Crystal  Symmetry  System  Theory  Remark  Result
substitutional H on an O site in a-In2O3 (150-atom supercells)  -  -  HSE06 (relaxed in HSE06)  a learned potential made the glass; not checked against measurements; leaves out levels buried in the valence band; some of its traps are shallow in r2SCAN, and may ionise in a larger cell  standard deviation over sites of the occupied Kohn-Sham defect level, charge -1 0.21 eV
a-In–Ga–Zn–O with cation ratio In:Ga:Zn = 2:1:2  -  O atom (bonded to 1 In, 1 Ga and 2 Zn at 1.95 to 2.10 Å), quenched structure 7, no defects  HSE06 on r2SCAN geometries  such values missed their lab check; a learned potential made the glass  ¹⁷O QCC (C_Q) 2.54 MHz
alpha-Al2O3  R-3c  F on O's site next to Ge on Al's site, charge +1, spin 1/2, about C1 symmetry, nucleus: F with 3 Al at 1.82 to 2.12 Å, part of the defect, 2.3 Å from the atom with the most spin  HSE06  this charge is never the stable one; in a test radical the isotropic part was over 25% off the all-electron value  ¹⁹F principal hyperfine coupling constant (smallest in magnitude) 769 MHz; ¹⁹F principal hyperfine coupling constant (intermediate in magnitude) 770 MHz; ¹⁹F hyperfine A-tensor eigenvalue with the largest absolute value 1092 MHz; core-polarization contribution to the isotropic ¹⁹F hyperfine constant -58.9 MHz
hexagonal La2O3  -  point defect C_{O}, total spin moment of 1 μB in the +1 charge state and 2 μB in the 0 charge state, with a metastable structure in the 0 charge state  HISS  one charge is never the lowest (negative U); such values missed their lab check  vertical optical ionization energy, electron to the conduction band, initial charge state 0 2.12 eV
cubic diamond (C)  -  H_{i}–S_{C} complex, charge 0, spin 1/2, about Cs symmetry, nucleus: C with 3 C at 1.47 to 1.55 Å and 1 S at 1.71 Å, 1.71 Å from the atom with the most spin, mean of 2 alike  PBEsol on HSE06 geometries  -  ¹³C isotropic hyperfine parameter a_iso 52.5 MHz; b(¹³C) (where A∥ = a + 2b) 6.09 MHz; Voronoi spin population of the atom 0.069 electrons
one B atom on a free-standing h-BN sheet one atomic layer thick with a hole made by removing one six-membered ring, its 6 edge atoms each bearing a single H  -  -  RPBE-D3(0) on r2SCAN+rVV10 geometries  r2SCAN+rVV10 missed the one such barrier measured; bonds of the sheet break open; a trap on the path costs more to leave; changing places with one of the sheet's atoms may be far easier; partly strain, at r2SCAN+rVV10's lattice constant  sheet-crossing barrier Eb referenced to the landing site 0.99 eV
Ir(CH2CHCH)(CO)3* fragmentation step giving Ir(CO)3* + CH2CHCH* on an Ir(211) slab  -  -  harmonic transition-state theory on optB88-vdW//rev-vdW-DF2  the same calculation in rev-vdW-DF2 missed its lab check on barriers  log10(kf/s⁻¹) at 200 °C 10.5; log10(kf/s⁻¹) at 300 °C 10.9; log10(kf/s⁻¹) at 400 °C 11.1; 300 °C reverse rate constant per site at unit coverages, log10(k/s⁻¹) -2.4
HfSiO4  I41/amd  N on O's site next to Ti on Hf's site, charge 0, spin 1/2, about Cs symmetry, nucleus: O with 1 Si at 1.62 Å, 1 Hf at 2.09 Å and 1 Ti at 2.26 Å, 2.75 Å from the atom with the most spin, mean of 2 alike  r2SCAN on HSE06 geometries  -  ¹⁷O quadrupole coupling constant 2.94 MHz; Voronoi spin population of the atom 0.014 electrons
greenockite (CdS)  -  point defect Au_{Cd}, under the most favourable growth conditions for the dopant, Δμ_Au = 0 eV and Δμ_Cd = -1.39 eV relative to the elemental phases  r2SCAN+rVV10 with HSE06 band edges  an unsure finite-size correction; not checked against measurements  defect formation energy of the +3 charge state for EF at the valence band edge 1.58 eV
COOH(ads) on Ru(10-15) with an initial EtCp coverage of 1.8 per nm²  -  supercell area of 1.69 nm²  rev-vdW-DF2  this method missed its lab check on clean surfaces  formation energy E_f with respect to gaseous H2O, CH4 and H2 0.67 eV
a shorted capacitor of polar (Pca21) Hf0.5Zr0.5O2 (001) between Mo(110) electrodes  -  8 cation planes thick, ordered alloy, bcc Mo strained to fit the film, abrupt single-domain model, polarization counted from cubic fluorite, with 1 O added for each outermost cation at its top interface, polarized away from the top interface  PBEsol on r2SCAN+rVV10 geometries  not checked against measurements  E⊥ in the film (normal to the film plane, negative if opposing P) -1.9 MV/cm
clean m-HfO2(-111)  -  Cl atom (in Cl3Si; bonded to Si) of the adsorbed product of the step SiCl3* → SiCl2* + Cl* (earlier: Si2Cl6 dissociates at its bond to SiCl3; SiCl3 = trichlorosilyl), coverage 0.76 × 10¹⁴ cm⁻²  r2SCAN on r2SCAN+rVV10 geometries  the product may have lower forms  Bader atomic charge q(Cl) in the electronic ground state -0.74 e; Bader charge of Cl with the core hole (hole charge included) 0.01 e; core-hole-induced increase in the adsorbate's Bader electron count (overestimates CT) 0.22
pristine (010) facet of β-phase Ga2O3  -  C atom (in C4H10Ga; bonded to 2 H, C and Ga; C-C 1.53 Å, C-Ga 1.98 Å) of reacted GaEt3 (split into C4H10Ga (on O) and C2H5 (on Ga)), coverage 0.73 × 10¹⁴ cm⁻²  HSE06 ΔSCF on r2SCAN+rVV10 geometries  not checked against measurements; the surface is metastable, as it has a lower form; other products may be lower  ΔBE(C 1s) relative to C bonded to 2 H, C and Ga in gaseous GaEt3 0.72 eV
(60-61) twin boundary of WC-structured TaN  -  -  RPBE  not checked against measurements; a lower structure may exist  work of separation, W_sep 3.04 J m-2
ScF3(100) at its sixfold site  -  ligand transfer F* + SiCl4 → Cl* + SiFCl3, which hands Cl to a top Sc atom (originally bonded to 6 F), 1.62 nm² cell  ωB97M-V//r2SCAN+rVV10  r2SCAN+rVV10 missed its lab check on barriers  Ea from the adsorbed state 0.27 eV; ΔETS (relative to the separated reactants) -0.40 eV; transition-state energy relative to the adsorbed products 0.79 eV
monoclinic O2Zr  #14  point defect Mo_{Zr}, charge 0, spin 1, about C1 symmetry, nucleus: O with 1 Mo at 2.12 Å and 3 Zr at 2.16 to 2.26 Å, 2.12 Å from the atom with the most spin  r2SCAN on HSE06 geometries  in a test radical the isotropic part was over 25% off the all-electron value  isotropic ¹⁷O hyperfine constant A_iso -2.78 MHz; anisotropic ¹⁷O hyperfine coupling constant b (A∥ = a + 2b) -2.52 MHz
hexagonal GeO2  -  Y_{Ge}–Si_{Ge} complex, charge -1, atom: O with 1 Si at 1.58 Å and 1 Y at 2.10 Å, 1.6 Å from the defect  r2SCAN  -  ground-state q_Bader(O) -1.54 e; shift in the QTAIM atomic charge of O from its value in the defect-free crystal -0.28 e
added chlorine atom in amorphous W64B20N16  -  in one cell, at the most stable site, with nearby atoms W 2.43, W 2.43, W 2.44, W 2.54, N 2.72, N 2.76, W 2.84 Å away  r2SCAN  a most stable site has a host atom moved to another place, and a lower one may have been missed; a learned potential made the glass  Bader charge on Cl -0.68 e; estimated chlorine partial volume v_Cl 16.0 Å3; maximum host-atom displacement (W atom) 2.32 Å
Hf  P63/mmc  Pd on Hf's site  PBEsol on r2SCAN geometries  not checked against measurements  solution energy of Pd relative to bulk Pd -0.60 eV
gaseous CrCpF⁺  -  quartet, cation of: (cyclopentadienyl)fluorochromium  ωB97X-D3(BJ)  -  ZPE correction 2.385 eV
ordered Ga0.875Al0.125As  #216  point defect Ag_{Al}, ordered alloy  DD-RSH-CAM  this charge state isn't settled  nearest-neighbor Ag-As distance (charge state +1) 2.50 Å; Δr(Ag) from the lattice site, q = +1 0.02 Å; nearest-neighbor Ag-As distance (charge state 0) 2.51 Å; Δr(Ag) from the lattice site, q = 0 0.00 Å; nearest-neighbor Ag-As distance (charge state -1) 2.51 Å; Δr(Ag) from the lattice site, q = -1 0.01 Å
Na2Si2O5 glass  -  one H2 molecule, at one cell's bottleneck, in a ring of 2 Na, 3 Si and 5 O atoms, centred 1.74 Å from the nearest atom of the undisturbed glass, closest contact H to O 2.01 Å  r2SCAN+rVV10  a learned potential made the glass; bonds of the glass change  jump distance 6.1 Å; max. net displacement of a matrix atom in the diffusion jump 2.1 Å; single-jump Ea from the less stable side (coarser settings) 0.31 eV; saddle-point energy of that single hop relative to its lower-energy endpoint (lower-precision settings) 0.72 eV
amorphous InGaZnO4 with 6.9 OH per nm²  -  band of the antisymmetric deformation of CH3 bonded to C (2 modes per cell) at the reacting site before the step O-H* + O-ZnEt* → (O)2Zn* + C2H6 (earlier: ZnEt2 binds at O-H and loses Et as C2H6), 1.2 nm² cell  r2SCAN+rVV10  not checked against measurements; one small patch, and a learned potential made the glass  infrared intensity per cell for polarization perpendicular to the surface 1.7 km/mol
Ru at the Σ9 symmetric tilt GB in bcc W with boundary plane (114) and tilt axis [1-10]  -  substitutional solute on the W site, 4.69 atoms nm⁻²  LAK + Landauer transport  the same calculation in r2SCAN missed its lab check on pure metals' clean boundaries; the functionals differ widely on the added resistance; may not be converged  additional specific resistance due to the solute -0.070 fΩ m²; RA 1.47 fΩ m²; mean electron reflectivity 53.0 %; areal Landauer conductance 0.3596 ×10¹⁵ S/m²
zincblende Si0.5Ge0.5  -  point defect Co_{Si}, an ordered alloy, charge -1, spin 1, about Cs symmetry, nucleus: Si with 4 Ge at 2.41 to 2.42 Å, 3.85 Å from the atom with the most spin, mean of 2 alike  r2SCAN on HSE06 geometries  the isotropic part lacks core polarization  isotropic HFCC of ²⁹Si 4.09 MHz; silicon-29 dipolar hyperfine coupling constant (A∥ − A_iso)/2 1.06 MHz
amorphous gallium-zinc oxide (2:1 Ga:Zn)  -  Ga atom (bonded to 4 O; 2.88 Å from the defect) at interstitial H (charge -1; as H on metal; nearest metals Ga at 1.6 Å, Ga at 2.5 Å, Ga at 2.9 Å, Ga at 3.0 Å and Ga at 3.2 Å)  r2SCAN  not checked against measurements; a learned potential made the glass; usually not the lowest form at this charge; without the cell's charged background, about 0.2 eV higher per unit of positive charge; with the core hole its sign may differ  initial-state Ga 1s binding energy relative to the average for gallium in the defect-free film 0.24 eV; defect-induced initial-state shift in the Ga 1s binding energy of the same atom -0.25 eV
Mo(110), with half a layer of O in threefold hollows (2×1), then modified (added Cl: 7.2 per nm²)  -  recoil ejection of Cl from the surface, outermost Cl atom with 3 Cl-Mo bonds to the surface, 3.317 eV recoil along the outward surface normal, 1.12 nm² cell, 0 K, single trajectory  r2SCAN molecular dynamics  the fragment may still share charge with the slab where its flight was stopped  largest force drawing Cl back toward the surface 1.53 eV/Å; height gained by the chlorine atom at the force maximum 0.66 Å; θ_exit (from the surface normal, as the Cl comes clear) 17 degrees; in-plane kinetic energy of Cl on leaving the surface 0.06 eV; kinetic energy Ek of the slab as the chlorine atom comes free of the surface 0.17 eV; Δr_max of the slab atoms as the ejected Cl comes clear 0.29 Å
the reaction CHCCHCC* → CCCHCC* + H* on Al/Co-terminated CoAl(110) precovered with 14.3 Al per nm²  -  0.91 nm² cell  rev-vdW-DF2  not checked against measurements; the surface itself rearranges  reaction energy relative to isolated adsorbed species, without coadsorbate interactions 0.25 eV
adsorbed CoH(PF3)4 reacting with adsorbed H to give adsorbed Co(PF3)4 plus adsorbed H2 on the Si-terminated (111) surface of CoSi2 precovered with 8.1 H per nm²  -  supercell area of 1.49 nm²  harmonic transition-state theory on optB88-vdW//rev-vdW-DF2  the same calculation in rev-vdW-DF2 missed its lab check on clean surfaces' barriers; the layer has a lower arrangement that the search missed; may be too fast, as any rise to the separated fragments isn't counted; further bonds break past the saddle  log10 of the forward rate constant in site⁻¹ s⁻¹ at 200 °C and unit coverages 1.1; log10 of the forward rate constant in site⁻¹ s⁻¹ at 300 °C and unit coverages 3.3; log10 of the forward rate constant in site⁻¹ s⁻¹ at 400 °C and unit coverages 4.9
OH-terminated anatase TiO2(001) (4.7 terminal OH nm⁻²)  -  C atom (in C8H24N4Ta; bonded to 3 H and N; one of 8 alike) of the adsorbed product of the step O-H* + Ta(NMe2)5 → O-Ta(NMe2)4* + HNMe2, coverage 0.78 × 10¹⁴ cm⁻²  r2SCAN ΔSCF on r2SCAN+rVV10 geometries  not checked against measurements; the real surface's full reconstruction is left out; the product may have lower forms  C 1s core-level shift vs. C bonded to 3 H and N in gas-phase Ta(NMe2)5 0.59 eV; initial-state part of the C 1s shift (relative to C bonded to 3 H and N in gaseous Ta(NMe2)5) 1.39 eV; final-state (screening) part of the C 1s shift (relative to C bonded to 3 H and N in gaseous Ta(NMe2)5) -0.80 eV
gas-phase abstraction from Nb(CH3)3Cl2 by OH to form Nb(CH2)(CH3)2Cl2 and H2O  -  -  transition-state theory with Eckart tunneling on PBE0-D3(BJ)//ωB97X-D3(BJ)  not checked against measurements  log10 k_HPL at 100 °C (k in cm³/molecule/s) -10.4; log10 k_HPL at 200 °C (k in cm³/molecule/s) -10.7; log10 k_HPL at 300 °C (k in cm³/molecule/s) -10.9; log10 k_HPL at 400 °C (k in cm³/molecule/s) -11.1
4H-CSi  #186  Mg_{Si}–C_{Si} complex, 4H polytype, charge +1, Cs symmetry, local vibrational mode: the 3rd highest of 4, mostly of atoms other than the defect's C, in a phonon gap  r2SCAN  the ground state's spin is unsure  E_kin(atom)/E_kin(mode) for C at 1.56 Å from the defect's C (higher ratio of 2 such atoms) 0.38; fractional contribution to the mode kinetic energy from the lesser contributor of 2 carbon atoms 1.56 Å from the defect's carbon 0.37; fraction of the mode's kinetic energy localized on the defect's C atom 0.02